Crystal & Symmetry & Case & Functional & Lattice strain perpendicular to the (0001) planes [%] \\
\hline
AsNOTh$_{2}$ & P3m1 & (0001)-plane biaxial strain: +0.5% & r2SCAN & -0.384 \\